[transition-state theory on HSE06-D3(BJ)//r²SCAN+rVV10] Cu2O(100) with 5.6 bridging OH/nm² (model of native copper oxide), dicarbonyl(cyclopentadienyl)cobalt adsorbed, A = 1.43 nm², P = 10 Pa (remark: not checked against measurements): base-10 logarithm of the equilibrium fractional coverage of the intact adsorbate at 250 °C, without reactions = -5.7
[transition-state theory on optB88-vdW//r²SCAN+rVV10] amorphous Si3N4 surface with 4.3 NH2 nm⁻² and 4.3 NH nm⁻², bis(ethylcyclopentadienyl)ruthenium adsorbed on a full inhibitor layer of butanoic acid (bound by nPrCOOH + NH2* → C4H7O2* + NH3; 4.3 per nm²), A = 1.16 nm², P = 10 Pa (remark: not checked against measurements; one patch of a glass that a learned potential made; the slab has a lower form; with estimated vibrations): base-10 logarithm of the equilibrium fractional coverage of the intact adsorbate at 250 °C, without reactions = -4.9